DFT results

formula  system  functional  remark  result
2×1-reconstructed clean Ge(001)  reaction Ge2H6(g) → GeH3* + GeH3* (dissociative adsorption; the two halves go to facing atoms of two dimer rows) at whichever two nearby dimer atoms give the lowest path (bare Ge and bare Ge), 2.56 nm² surface cell  r2SCAN+rVV10  this method missed its lab check on barriers  E_a (relative to the adsorbed state) 0.57 eV; transition state energy with respect to the isolated reactants -0.04 eV; reverse barrier 1.51 eV; overall energy barrier (largest rise from any state to a later one) 0.57 eV
a-Al₂O₃ (7.2 OH/nm²)  reaction O-H* + MoCp2H2 → O-MoH2(C5H5)* + CpH (MoCp2H2 = bis(cyclopentadienyl)dihydridomolybdenum), 1.11 nm² supercell  r2SCAN+rVV10  this method missed its lab check on barriers; one patch of a glass that a learned potential made; the slab has a lower form  activation energy E_a referenced to the adsorbed state 1.74 eV; TS energy relative to separated reactants 0.61 eV
a-InGaZnO₄ (6.9 OH/nm²)  reaction O-H* + SiMe3(NMe2) → O-SiMe3* + HNMe2 (SiMe3(NMe2) = (dimethylamino)trimethylsilane), 1.16 nm² supercell  rev-vdW-DF2//r2SCAN+rVV10  r2SCAN+rVV10 missed its lab check on barriers; one patch of a glass that a learned potential made; the slab has a lower form  activation energy E_a referenced to the adsorbed state 0.60 eV; TS energy relative to separated reactants -0.29 eV
W(110) + 0.9 I nm⁻² (terrace)  etch step *WI2 + *I → WI3(g) (the W is an adatom, and takes I from the terrace), 1.13 nm² surface cell  rev-vdW-DF2//r2SCAN+rVV10  not checked against measurements; other bonds change too  ΔE‡ 0.83 eV; reverse reaction barrier with the products still adsorbed 0.53 eV
SiOCH, modeled as methylated amorphous SiO₂ with 2.8 Si-CH₃ and 1.4 OH per nm²  reaction imidazole → N2C3H3* + H* (by N-H scission, opening one of the surface's Si-O bonds), 1.45 nm² supercell  r2SCAN+rVV10  this method missed its lab check on barriers; a lower path may exist; one patch of a glass that a learned potential made; the slab may have a lower form  activation energy E_a referenced to the adsorbed state 2.59 eV; TS energy relative to separated reactants 1.51 eV
otherwise clean Si₀.₅Ge₀.₅(001)-(2×1) coherently strained to Si (−2.0% strain)  reaction SiH2* → SiH* + H* (decomposition of an adsorbed fragment; the group's H moves to a surface Si atom that is two bonds from its site) bridging the two atoms of one dimer (Si and Si), 2.36 nm² surface cell  RPBE//r2SCAN+rVV10  r2SCAN+rVV10 missed its lab check on barriers; one random arrangement of the alloy  forward reaction barrier, E_a,fwd 1.09 eV; reverse barrier 0.92 eV
H/GaN(0001), with the reaction site excluded from the H coverage  reaction C2H5* → H* + C2H4(g) (β-hydride elimination; the group's β H atom goes to a surface Ga atom that is two bonds from its site) at two neighbouring top atoms (Ga-C2H5 and Ga-H), θ(H) = 3/4, in-plane cell area 1.05 nm²  ωB97M-V//r2SCAN+rVV10  not checked against measurements  forward reaction barrier, E_a,fwd 1.19 eV; reverse activation barrier measured from the adsorbed final state 0.32 eV; overall kinetic barrier for reaction and desorption (largest cumulative climb between any state and a later one) 1.73 eV
Si(100)-(2×1), with one OH and one H on each dimer, and every OH on the same side of the row  etch step (*Si)2(*SiH)Si(OH) + H2O(g) + H2O(g) → (*Si)2Si(OH)2 + *SiH2 + H2O(g) (H2O breaking the Si-Si dimer bond, with a second H2O as the proton's relay), 1.18 nm² cell  rev-vdW-DF2//r2SCAN+rVV10  r2SCAN+rVV10 missed its lab check on barriers; a higher saddle may lie on the way  activation energy E_a, referenced to the adsorbed state 1.67 eV; TS energy relative to separated reactants 0.35 eV; reverse reaction barrier with the products still adsorbed 1.56 eV